DFT results

SrSiAs2 (I-42d, #122) by hybrid DFT (HSE06) => computed energy band gap 1.41 eV
LiBaSb (P-62m) by DFT (r2SCAN) => net spin moment 0.00 μB per atom
Cs2Pd3PtSb4 (P2) by r2SCAN+rVV10 => density ρ 7.13 g/cm3, energy relative to competing phases 4 meV per atom, cohesive energy (E_coh) 3.77 eV per atom, DOS at EF 0.29 per eV per atom
CdPdTe (F-43m) by DFT-PBE => volume 23.3 Å³/atom